We ran DFT-PBEsol on a Sn atom occupying a Si lattice site in PtMgSi in Pnma, orthorhombic (1 out of 16) and found that its substitution energy is 0.67 eV.